Calculated properties

GGA-PBE predicts that the B_N defect (next to 3 Hf and 3 Zr) in HfZrTiN3 (#156) (1 in 12) has an energy of substitution of 2.36 eV.
MACE-MPA-0 (machine-learned potential) gives the Si_N defect (site 2 of 3) in B4N3P (#8) (1 in 12) an energy of substitution of 4.28 eV.
PBE+D3(BJ) gives the Al_C defect (site 5 of 5) in C5Si (#156) (under +0.75% of biaxial strain in the (0001) plane ({111} on the underlying cubic axes), 1 in 45) (remark: doubtful: it includes the strain energy of another functional's geometry) an energy of substitution of 3.05 eV.
vdW-DF-cx gives Na substituting for Zr (site 3 of 3) in Hf3Zr2Sn (Pmm2) (1 in 8) (remark: doubtful: it includes the strain energy of another functional's geometry) an energy of substitution of 2.15 eV.
PET-OMAD-S+D3(BJ) (machine-learned potential) predicts that the Cl_Se defect (site 1 of 2) in Mg2SSe (#160) (1 in 8) has an energy of substitution of -0.09 eV.
r²SCAN gives the Si_As defect (site 5 of 5) in Ga2Al4PAs5 (#156) (1 in 15) (remark: doubtful: it includes the strain energy of another functional's geometry) an energy of substitution of 2.48 eV.
PET-OMat-S+D3(BJ) (machine-learned potential) gives Te substituting for Se (next to 1 Bi and 2 Sb) in BiSbSe2I2 (Pmn21) (1 in 8) an energy of substitution of 0.34 eV.
r²SCAN gives the Mn_Ir defect in A15 V3Ir (1 in 8) (remark: doubtful: it includes the strain energy of another functional's geometry) an energy of substitution of 1.85 eV.
GGA-PBE gives a substitutional vanadium impurity at the tin site in CdSnTe3 (#160) (1 in 7) an energy of substitution of -0.21 eV.
LDA predicts that the I_Se defect (site 1 of 2) in Zn3S2Se (#156) (1 in 8) (remark: doubtful: it includes the strain energy of another functional's geometry) has an energy of substitution of 1.99 eV.
PET-OMAD-S (machine-learned potential) gives the Bi_W defect in WMoSe2Te2 (#156) (under +2.25% of biaxial strain in the (0001) plane, 1 in 4) (remark: doubtful: it includes the strain energy of another functional's geometry) an energy of substitution of 3.00 eV.
r²SCAN+rVV10 predicts that Br substituting for Te in a sheet of InTe (1 in 18) (remark: doubtful: it includes the strain energy of another functional's geometry) has an energy of substitution of 0.32 eV.
GGA-PBEsol gives the Sn_In defect (next to 4 Sb) in In3PSb2 (#156) (1 in 12) an energy of substitution of 0.51 eV.
GGA-PBE predicts that the Al_Cu defect in BaCu2As2 (#139) (1 in 10) (remark: doubtful: it includes the strain energy of another functional's geometry) has an energy of substitution of -0.66 eV.
SevenNet-l3i5 (machine-learned potential) predicts that Sb substituting for Si (5-fold site) in CaIn2Si2 (P2) (1 in 12) has an energy of substitution of -0.75 eV.
GGA-PBE gives the Sn_Ti defect in Ti2HfCN2 (#139) (1 in 10) an energy of substitution of 5.71 eV.